Compound; Space group; Functional; Mean distance from the B site to its 5 nearest neighbours [Å]
monoclinic In2BBi3; Cm; GGA-PBEsol; 2.519